Simulation summary

Q: What does DFT-HSE06 give for ordered MgSe0.2Te0.8 (I-4m2, no. 119) (ε_biax = -1% in the (001) plane)?
A: The calculated energy band gap is 3.06 eV.